* ZB gallium arsenide, S_As-V_Ga, charge -1, spin 1/2, about Cs symmetry, nucleus: As with 4 Ga at 2.45 to 2.47 Å, 4.17 Å from the atom with the most spin, mean of 2 alike: r2SCAN on HSE06 geometries Voronoi spin population of the atom 0.022 electrons
* As substituting for Si at the coincidence interface of Si-terminated CoSi₂(111) with bcc Ta(110), one solute per 1.22 nm² of interface, lattice-matched at 5:8 surface cells with a 24.7° twist, mismatch strain of 0.5% and -1.5% taken up by Ta: RPBE (remark: not checked against measurements; an idealized interface, with no sites tried inside the Ta) E_seg at the most stable segregation site, relative to a substitutional site in bulk CoSi₂ (negative if bound) -0.31 eV
* Co(CO)3(NO) adsorbed on Al/Co-terminated CoAl(110) precovered with 4.4 H per nm², 0.91 nm² cell: rev-vdW-DF2 closest O(ads)–Co(surf) contact 2.12 Å, maximum Co-C bond length within the adsorbate 2.16 Å, maximum C-O bond length within the adsorbate 1.18 Å, Co–N bond length in the adsorbate 1.87 Å, N–O bond length in the adsorbate 1.54 Å
* thermal ALD of CuAl on Al/Cu-terminated η2-CuAl(001) (axes b < c < a) from Cu(hfac)(vtms), then Al(CH3)3, doses: 10 Pa for 2 s then 100 Pa for 10 s, with 5 s purges, hfac: hexafluoroacetylacetonate, vtms: vinyltrimethylsilane, SiC5H12: a mean-field microkinetic model on r2SCAN+rVV10//rev-vdW-DF2 (worse than guessing on published processes) (remark: this model missed its lab check; the precursor already loosens a ligand as it lands; the model has no sink for the precursor's carbon, so any that stays limits growth; saturation is unsure, as dense layers rebuild the surface; the cycles deposit an excess of the co-reactant's metal, with solid Al2O3 favoured; the co-reactant alone keeps depositing its own metal) net number of Al atoms deposited per unit area per cycle at 400 °C 69 atoms/nm², net number of Cu atoms deposited per unit area per cycle at 400 °C 0.00 atoms/nm²